TaCrPd6 in P4/mmm | DFT (r2SCAN) | Cr spin moment magnitude (with SOC) 3.55 Bohr magnetons
orthorhombic Ba2Y2Mn4O11 in Cmmm, No. 65 | r2SCAN+U | effective mass of electrons 1.50 m₀
monoclinic ZnSn2Se4 in C2, No. 5 | r2SCAN+rVV10 | E(VB) − E(VB−1) 1.29 eV
cubic Rb4PbNp3O12 in Im-3m, No. 229 | r2SCAN+U | E_f -2.61 eV per atom
triclinic C16H12Ca3N2O16 in P-1, No. 2 | r2SCAN+SOC | VB spin splitting 0.00 meV | linear spin-splitting coefficient for holes 0.00 eV Å | energy separation of the spin-split conduction bands 0.00 meV | k-linear conduction-band spin-splitting coefficient 0.00 eV Å
hexagonal SrNi2Al in P6_3/mmc, No. 194 | DFT (r2SCAN) | color coordinate L* 76 | CIELAB a* (+ red, − green) -2 | yellowness (b*) -1 | CIELAB chroma C* 2
NiAu6Zn5 in Immm | DFT (r2SCAN) | product of resistivity and electron mean free path along the least favourable axis 10.9 ×10⁻¹⁶ Ω m²
orthorhombic CsScAmSe5 in Cmcm, No. 63 | r2SCAN+rVV10 | N(EF) including spin-orbit coupling 0.46 per eV per atom
PdCuAu14 in P4/mmm | DFT (r2SCAN) | average atomic basin volume of palladium from Bader analysis 15.2 Å3 | average atomic basin volume of copper from Bader analysis 11.6 Å3 | average atomic basin volume of gold from Bader analysis 17.6 Å3
triclinic C9H16O4 in P-1, No. 2 | r2SCAN+rVV10 | calculated smallest direct gap 4.29 eV
orthorhombic Sr3Au4 in Immm, No. 71 | DFT (r2SCAN) | unscreened free-carrier plasma energy ħω_p 4.04 eV | lowest bare plasma energy over all polarisations 3.74 eV | lowest plasmon energy 7.72 eV | −ε1/ε2 at 633 nm 0.12 | opaque-surface solar absorptance α_sol 48 % | visible light transmission (VLT) through a 10 nm film 36 %
rhombohedral Y7CoI12 in R-3, No. 148 | r2SCAN+rVV10 | E(VB) − E(VB−1) 0.00 eV
La2MgPt6B in R-3m | DFT (r2SCAN) | imaginary part of the interband dielectric function at 0.5 eV 25 | imaginary part of the interband dielectric function at 0.75 eV 36 | imaginary part of the interband dielectric function at 1 eV 30 | imaginary part of the interband dielectric function at 1.25 eV 23 | imaginary part of the interband dielectric function at 1.5 eV 21 | imaginary part of the interband dielectric function at 2 eV 21
triclinic Ag2GaTeSe4 in P1, No. 1 | r2SCAN+rVV10 | N(EF) including spin-orbit coupling 0.39 per eV per atom
ScZr2Ti in Pmmn | DFT (r2SCAN) | Sc 3d electron count per atom (filled states) 1.8 | Sc 3d-band center vs. EF (occupied states) -0.97 eV | Zr 4d electron count per atom (filled states) 3.2 | Zr 4d-band center vs. EF (occupied states) -1.41 eV | Ti 3d electron count per atom (filled states) 2.8 | Ti 3d-band center vs. EF (occupied states) -1.26 eV
tetragonal ThAl4C4 in I4/m, No. 87 | DFT (r2SCAN) | electron effective mass in the ab plane 0.63 m₀ | me* along c 0.37 m₀